We ran DFT-LDA on Ca₂AgGa intermetallic (#123) (remark: doubtful) and found that its mean magnitude of the group velocity on the Fermi surface is 5.530 10⁵ m/s.
When Cu₂CdSnSeSTe₂ (#8) is calculated with r²SCAN, the V/N is 26.4 Å3/atom.
When Ti₂Mo₂CN (#44) is calculated with SG4, the density of states within about 0.2 eV of the Fermi energy is 0.741 states/eV per atom.
We ran r²SCAN on scandium aluminum nitride (Sc₄AlN₅) (#87) and found that its directionally averaged hole effective mass (harmonic mean) is 0.385 m0, its VRH shear modulus G is 163.7 GPa, its Young's modulus E in the Hill approximation is 392.9 GPa, its elastic stiffness coefficient c11 is 422.1 GPa and its elastic stiffness coefficient c12 is 119.8 GPa.
When RaAu2Cl6 (Immm) is calculated with GGA-PBEsol, the elastic-constant Debye temperature TD is 128.2 K.
When bismuth gold telluride (BiAuTe₂) (#166) is calculated with GGA-PBEsol (remark: doubtful), the effective mass of electrons is 0.14 m0.
We ran r²SCAN on In₃AlP₂N₂ (#25) and found that its min. optical phonon freq. at Γ (imag. as negative) is 54.87 cm^-1.
We ran PET-OMAD-S (machine-learned potential) on W₂RuPt intermetallic (#123) and found that its formation energy is -0.15 eV/atom.